Computed values

Task: estimate the r2SCAN+rVV10 result for the (051) facet of InCuK2Sb2 [Ibam].
Answer: specific surface energy 0.3 J/m2

Q: What does r2SCAN give for the (001) facet of Ca2Ge7O16 [P-4b2]?
A: The specific surface energy is 1.3 J/m2.

Task: estimate the r2SCAN result for the (02-21) facet of NbTaScCaO3N3 [R3].
Answer: specific surface energy 1.5 J/m2

Q: What does r2SCAN+U give for the (110) facet of Mo2O3 [Ia-3]?
A: The specific surface energy is 1.4 J/m2.

Q: What does r2SCAN give for the (01-12) facet of BiPbTe4 [P-3m1]?
A: The specific surface energy is 0.3 J/m2.

Q: What does r2SCAN give for the (30-34) facet of BeZr6B11 [P-62m]?
A: The specific surface energy is 3.1 J/m2.

Task: estimate the r2SCAN result for the (111) facet of NaCs2P3O6S3 [P213].
Answer: specific surface energy 0.2 J/m2

Task: estimate the r2SCAN result for the (103) facet of HgCuAgGeTe4 [I-4].
Answer: specific surface energy 0.3 J/m2